Calculated properties

| Formula | Case | Method | Remark | Result |
|---|---|---|---|---|
| Si(100)-(2×1), with one F on each dimer atom | etch step (*Ge)(*Si)SiF2 + HF(g) → (*Si)SiF3 + *GeH (HF breaking the Si-Ge back bond; once the site has reacted with 1 F2; Ge in place of one of the site's Si neighbours), 1.18 nm² cell | r2SCAN+rVV10 | this method missed its lab check on barriers | activation energy Ea, referenced to the adsorbed state 1.32 eV; energy of the transition state relative to the isolated reactants 0.95 eV; energy barrier for the back reaction 2.13 eV; Ea,overall (largest rise from any state to a later one) 1.32 eV |
| α-cristobalite SiO₂(101) terminated by 4.9 non-geminal single silanol groups per nm² | reaction O-SiMe3* + H2O → O-H* + SiMe3(OH) (inhibitor's displacement; following O-H* + SiMe3(NMe2) → O-SiMe3* + HNMe2; the grafted Si is bonded to one O of the surface), 1.63 nm² cell | ωB97M-V//r2SCAN+rVV10 with a CCSD(T) cluster correction | not checked against measurements | Ea (relative to the adsorbed state) 1.80 eV; apparent activation energy (TS relative to the separated reactants) 1.18 eV; reverse reaction barrier relative to the adsorbed product state 1.47 eV |